Computed values

compound	symmetry	case	method	formation energy E_f [eV]
ZrCoPt2	I4/mmm, no. 139	neutral zirconium-on-platinum antisite (ZrPt), 36-atom supercell, elemental reference states	DFT-r2SCAN	1.6
CaNi4Al8	C2/m, no. 12	neutral aluminum vacancy defect (VAl) (10-fold site), 26-atom supercell, elemental reference states	r2SCAN+rVV10	2.3